Q: What does r²SCAN give for tetragonal BiIn2Pd2 in #127?
A: The bulk modulus is 101 GPa.

Task: estimate the r2SCAN+U result for monoclinic cobalt(II) pyroarsenate in #8.
Answer: G-modulus 38.2 GPa, Young's modulus 102 GPa, Poisson's ratio 0.34, mass per unit volume 4.82 g cm⁻³, bulk modulus under hydrostatic loading 98.4 GPa and A^U 1.3

Q: What does r²SCAN give for tetragonal RhCoMn2Ti2Si2 in #115?
A: The unsigned quadrupole coupling constant (QCC) of Co is 5.86 MHz, the highest nuclear quadrupole resonance frequency of cobalt is 1.26 MHz, the EFG V_zz (Rh) is 1.07 ×10²¹ V/m², the Rh quadrupolar asymmetry parameter η_Q is 0.00, the EFG V_zz (Si) is 0.29 ×10²¹ V/m² and the Si quadrupolar asymmetry parameter η_Q is 0.93.

Q: What does r2SCAN+rVV10 give for tetragonal ordered KMg0.5Cd0.5Sb in #115?
A: The Cd–Sb nearest-neighbor distance is 2.94 Å, the Mg–Sb nearest-neighbor distance is 2.94 Å and the K–Sb nearest-neighbor distance is 3.57 Å.